Computed values

the loss of one H atom from adsorbed Mo(CH2CHCHCH2)3 to the Mo(110) surface, leaving Mo(CH2CHCHCH2)2(CH2CHCCH2)* and H*, at an oxygen precoverage of 11.4 atoms per nm² (slab area 1.75 × 10⁻¹⁴ cm² per cell) was studied in harmonic transition-state theory on RPBE//rev-vdW-DF2 (remark: the layer has a lower arrangement that the search missed; the barrier may be far too high, as the path may not begin at the reactant's lowest pose; the layer rearranges into a higher form than its reference, and a lower one may exist; any barrier to entering the layer is left out; may be too fast, as any rise to the separated fragments isn't counted), where its log10 of the reactive uptake coefficient at 300 °C, excluding site blocking by the layer equals -15.7. A freestanding 0.57-nm-diameter nanowire oriented along the [010] direction of palladium monosilicide [Pnma] (periodic Pd3Si3 cell of 6 atoms, current parallel to the wire, at 300 K) was studied in DFT-r2SCAN (remark: not checked against measurements; gapped, so only thermal carriers conduct and the value is very unsure), where its Sharvin conductance equals 0.939 G₀, its ballistic conductance normalised to cross-sectional area equals 0.283 ×10¹⁵ S/m², its ballistic conductance per unit area relative to bulk equals 0.575 and its ratio of electrical conductivity to that of the bulk for a common constant relaxation time equals 0.267. Within r2SCAN on r2SCAN+rVV10 geometries, a surface O atom (bonded to Hf, and to Hf of the adsorbate; 0.1 Å above the adsorbate-free surface's top heavy atom) beside reacted Hf(NEt2)4 (turned into C16H41HfN4 (with H from the slab, on O)) on hydroxylated monoclinic HfO2 (-111) facet with 2.3 terminal OH and 2.3 μ-OH groups per nm² (adsorption density 0.57 nm⁻²) (remark: other products may be lower) is found to have a net Bader charge of the oxygen atom in the ground state of -1.25 e and a Bader atomic charge q(O) in the core-hole final state, hole charge counted of -0.76 e. HF-induced Ge-Ge bond breaking in Ge(OH)2F-GeH3 (a germanium cluster model) in water (associative attack at 1 molar etchant, with 3 more water molecules included explicitly) was studied in r2SCAN-D4/SMD//B3LYP-D4 (remark: this method missed its lab check; ωB97M-V's barriers for Ge and SiGe are far above those from measured etch rates), where its Gibbs free energy barrier at 25 °C (largest rise from the reactants or any preceding minimum) equals 162.8 kJ mol⁻¹ and its log10 of the Eyring rate constant per bond (s⁻¹) at 25 °C and 1 M etchant equals -15.7. Within harmonic transition-state theory on rev-vdW-DF2, the elementary step SiFN(CH3)2* → N(CH3)2* + SiF* over Si/Ti-terminated C54-TiSi2(131) with lattice axes ordered a < b < c (remark: this method missed its lab check on barriers) is found to have a log₁₀ of the forward rate constant kf (s⁻¹) at 200 °C of 9.4, a log₁₀ of the forward rate constant kf (s⁻¹) at 300 °C of 10.1, a log₁₀ of the forward rate constant kf (s⁻¹) at 400 °C of 10.6 and a log10 of the reverse rate coefficient in s⁻¹ per surface site at 300 °C, for unit coverages of the reacting species of 11.1. Within r2SCAN-D4//ωB97X-D3(BJ), the gas-phase oxidative addition MoHCp(CO)2 + H2O → MoH2Cp(OH)(CO)2 (remark: the same calculation in ωB97M-V missed its lab check on transition metals' reaction enthalpies) is found to have a H(products) − H(reactants) at 298 K of -46.7 kJ mol⁻¹. A freestanding 1.03-nm-thick (0001)-oriented thin film of intermetallic Pd2Al3 [P-3m1] (10 atomic planes, both surfaces ending in Al 1.02 Å above the adjacent Pd plane as cut) was studied in PBEsol on rescaled r2SCAN geometries (remark: this method missed its lab check on elements' work functions), where its work function equals 4.17 eV. Within DFT-r2SCAN, a Sn_{Ga}-Mg_{Ga} pair in monoclinic gallia (charge 0, on the Ga site with 6 O at 1.94 to 2.07 Å, atom: Sn with 6 O at 1.99 to 2.12 Å, part of the defect) is found to have a net Bader charge on Sn in the ground state of 2.55 e. Within r2SCAN+rVV10, a C atom (bonded to 3 H and Al; C-Al 1.95 Å) of intact adsorbed AlMe2Cl on α-quartz SiO2(10-10) with 7.6 vicinal OH/nm² (adsorption density 0.76 nm⁻²) is found to have a length of the shortest carbon–hydrogen bond of 1.09 Å, a length of the longest carbon–hydrogen bond of 1.10 Å and a vertical distance above the highest heavy atom of the adsorbate-free surface of 2.6 Å. wurtzite Al0.75Sc0.25N with Mg on 8.33% of the cation sites and Zr on 8.33% of the cation sites (stress-free, one quasi-random Al28Sc12Zr4Mg4N48 cell, uniform polarization reversal through the layered hexagonal structure) was studied in DFT (LDA) (remark: the same calculation in r2SCAN+rVV10 missed its lab check; real films switch at far lower fields), where its forward intrinsic coercive field (maximum-slope estimate from the switching path) equals 5.1 MV/cm and its theoretical intrinsic coercivity from the steepest slope of the polarization-reversal path, backward equals 3.9 MV/cm. interstitial C near the interface of SiO2 on 4H-SiC(1-100) (5.7 Å into the amorphous SiO2 from interface 1, bonded to 1 O + 1 Si at charge +2, bonded to 1 O + 2 Si at charge -2) was studied in DFT-HSE06 (remark: one site in one model; includes a wider rearrangement of the stack; its depth differs with its charge; this method missed its lab check), where its defect effective U parameter centered on charge state +1 equals -0.06 eV. an O vacancy near the interface of orthorhombic Hf0.5Zr0.5O2(100) on amorphous Al2O3 (0.7 Å into the amorphous Al2O3 from interface 1, at a site bonded to 2 Al + 1 Hf) was studied in TASK (remark: one site in one model; shallow levels aren't counted; a lower structure may be missing), where its thermodynamically stable charge state at EF = E_VBM of orthorhombic Hf0.5Zr0.5O2 equals 2 e and its favored charge state at EF = EC of orthorhombic Hf0.5Zr0.5O2 equals 0.00 e. Within DFT-r2SCAN, an O atom (bonded to 2 In, 1 Ga and 1 Zn; 3.68 Å from the defect) at interstitial H (charge +1; as a hydroxyl; nearest metals Zn at 2.3 Å, Zn at 2.5 Å, Zn at 2.8 Å, Ga at 3.1 Å and Zn at 3.1 Å) in In-Ga-Zn oxide (amorphous, 3:1:2 metal atomic ratio) (remark: not checked against measurements; a learned potential made the glass; without the cell's charged background, about 0.2 eV higher per unit of positive charge; with the core hole its sign may differ) is found to have a ΔEB(O 1s, initial state) with respect to the pristine-film O average of 0.14 eV and a defect-induced initial-state shift in the O 1s binding energy of the same atom of 0.04 eV. Within r2SCAN molecular dynamics, one impact of a neutral 25 eV Ne atom on bare Si(100)-p(2×2) surface with asymmetric dimers (normal incidence, impact line 1.79 Å from a top Si atom and 0.84 Å from another Si atom 1.4 Å below the top, slab at 0 K, at peak force on the projectile) (remark: one trajectory, not a mean) is found to have an instantaneous force on the projectile of 22.2 eV/Å, a projectile–Si nearest-neighbor distance of 1.40 Å, a projectile depth below the topmost host atom (negative if above) of 0.68 Å and a projectile kinetic energy Ek of 14.14 eV. Within HSE06 on r2SCAN geometries, an O atom (bonded to 1 In and 2 Ga; 3.12 Å from the defect) at interstitial H (charge +1; as a hydroxyl; nearest metals Ga at 2.5 Å, In at 2.7 Å, Zn at 2.8 Å, Ga at 3.1 Å and In at 3.1 Å) in amorphous In-Ga-Zn oxide (In:Ga:Zn = 3:2:1) (remark: such values missed their lab check; a learned potential made the glass; includes a lasting rearrangement of the glass) is found to have a ¹⁷O C_Q of 4.01 MHz. a Si₂Ge-back-bonded Ge dangling bond near the interface of SiO2 with strain-free Si0.75Ge0.25(001) (0.9 Å into the Si0.75Ge0.25 from interface 1, total charge 0, reaction: Ge• + H2O → Ge-OH + H) was studied in HISS + transition-state theory with a kT/h prefactor (remark: one path at one site in one model; the released atom ends up bonded, not free; an end point may not be fully relaxed; not checked against measurements), where its log10 of the zero-point-energy-corrected forward reaction frequency in Hz (s⁻¹) at 125 °C equals 3.5, its log10 of the zero-point-energy-corrected forward reaction frequency in Hz (s⁻¹) at 400 °C equals 7.5, its base-10 logarithm of the reverse rate constant (s⁻¹) including zero-point energy at 125 °C equals 3.3 and its base-10 logarithm of the reverse rate constant (s⁻¹) including zero-point energy at 400 °C equals 7.5.